DFT results

r2SCAN predicts that Ce₂MgNi₂ (P4/mbm, No. 127) has a shear modulus of 27 GPa and a Young's modulus of 71 GPa.

r2SCAN gives NbMn₂Ni₉ (P4/mmm, No. 123) a shear modulus of 100 GPa and a Young's modulus of 257 GPa.

r2SCAN gives ErTa2N4 (Pnma) a shear modulus of 142 GPa and a Young's modulus of 358 GPa.

r2SCAN+rVV10 gives AgIn₂AsS₂ (I4̄m2, No. 119) a shear modulus of 17 GPa and a Young's modulus of 47 GPa.

r2SCAN+rVV10 gives Sr₂ZnGe₂O₇ melilite a shear modulus of 39 GPa and a Young's modulus of 102 GPa.

r2SCAN+rVV10 gives La6BiS4 (Cmcm) a shear modulus of 30 GPa and a Young's modulus of 79 GPa.

r2SCAN predicts that Sc₃TeS (Pnma, No. 62) has a shear modulus of 45 GPa and a Young's modulus of 112 GPa.

r2SCAN+U predicts that CdNi₈Co₃(PO₄)₈ (P1, No. 1) has a shear modulus of 53 GPa and a Young's modulus of 136 GPa.